First-principles data

- LaY2Co (Pnma): r2SCAN total magnetic moment per atom 0.05 μB/atom
- HfNbC2 (R-3m): PBEsol total magnetic moment per atom 0.00 μB/atom